## CuMgP4O12 (C2/c), at 600 K
DFT-r2SCAN results
median heat-carrier MFP: 6.5 nm
v_median of heat-carrying phonons: 3.1 km s⁻¹
median lifetime of the phonons responsible for heat conduction: 2.0 ps

## TiSn3O8 (Immm), at 600 K
DFT-r2SCAN results
median heat-carrier MFP: 21 nm
v_median of heat-carrying phonons: 3.7 km s⁻¹
median lifetime of the phonons responsible for heat conduction: 5.2 ps

## CaMg2S3 (P-3m1), at 600 K
DFT-r2SCAN results
median heat-carrier MFP: 6.0 nm
v_median of heat-carrying phonons: 3.4 km s⁻¹
median lifetime of the phonons responsible for heat conduction: 1.9 ps

## TlPt2Se3 (P-3m1), at 300 K
DFT-r2SCAN results
median heat-carrier MFP: 34 nm
v_median of heat-carrying phonons: 1.5 km s⁻¹
median lifetime of the phonons responsible for heat conduction: 22 ps

## Cu8O7 (Cm), at 600 K
DFT-r2SCAN results
median heat-carrier MFP: 19 nm
v_median of heat-carrying phonons: 3.2 km s⁻¹
median lifetime of the phonons responsible for heat conduction: 5.7 ps

## Li2Ni3AsO8 (R-3), at 300 K
r2SCAN+U results
median heat-carrier MFP: 78 nm
v_median of heat-carrying phonons: 4.1 km s⁻¹
median lifetime of the phonons responsible for heat conduction: 18 ps

## Ba5CaTe6 (C2/m), at 300 K
r2SCAN+rVV10 results
median heat-carrier MFP: 30 nm
v_median of heat-carrying phonons: 1.6 km s⁻¹
median lifetime of the phonons responsible for heat conduction: 16 ps

## CrPSeS3 (C2/m), at 600 K
r2SCAN+rVV10 results
median heat-carrier MFP: 35 nm
v_median of heat-carrying phonons: 2.6 km s⁻¹
median lifetime of the phonons responsible for heat conduction: 12 ps

## ordered Ba0.25Ca0.75Te (P6_3/mmc), at 600 K
r2SCAN+rVV10 results
median heat-carrier MFP: 10 nm
v_median of heat-carrying phonons: 1.7 km s⁻¹
median lifetime of the phonons responsible for heat conduction: 7.1 ps

## SrAl2S4 (Fddd), at 600 K
DFT-r2SCAN results
median heat-carrier MFP: 24 nm
v_median of heat-carrying phonons: 2.8 km s⁻¹
median lifetime of the phonons responsible for heat conduction: 7.7 ps

## GdCuS2 (P2_1/c), at 300 K
DFT-r2SCAN results
median heat-carrier MFP: 38 nm
v_median of heat-carrying phonons: 2.5 km s⁻¹
median lifetime of the phonons responsible for heat conduction: 15 ps

## Mo(PO4)F (C2/m), at 300 K
r2SCAN+U results
median heat-carrier MFP: 14 nm
v_median of heat-carrying phonons: 3.0 km s⁻¹
median lifetime of the phonons responsible for heat conduction: 4.1 ps